Simulation summary

- molybdenite (molybdenum disulphide) (P6₃/mmc, #194), P–F defect pair (P_S–F_S): DFT-r2SCAN lowest energy found relative to the nearest pair (charge 0, 4.44 Å apart) -0.06 eV, lowest energy found relative to the nearest pair (charge 0, 4.77 Å apart) 0.28 eV
- Ag2HgSnSe4 (Pmn21), Sn on Hg's site: r2SCAN+rVV10 with HSE06 band edges (remark: further charges may be stable) unpaired electrons (charge +2) 0.00, unpaired electrons (charge +1) 1
- monoclinic Mg₂Ag₂In(010) surface (C2/c, #15), top layer Mg₂Ag₂, then In: DFT-r2SCAN outer atoms move out from slab middle (Ag) -0.34 Å, outer atoms move out from slab middle (Mg) -0.10 Å
- monoclinic Ba₂ErCl₇(010) surface (P2₁/c, #14), top layer Cl, then Er, from the bulk band edges: DFT-HSE06 (remark: 4f levels left out) ionization potential 8.44 eV